Calculated properties

When adsorbed AlH2(Me-amd) on the mixed Al/Ir-terminated IrAl(110) surface (Me-amd: N,N'-dimethylacetamidinate) is calculated with r²SCAN+rVV10//rev-vdW-DF2 (remark: the same calculation in rev-vdW-DF2 missed its lab check; a bond is so stretched that an adsorbate may be little more than its pieces), the adsorbate binding energy (negative = attractive) is -4.53 eV and the formation energy ΔE_f with respect to solid aluminum and gaseous CH4, NH3 and H2 is 0.23 eV.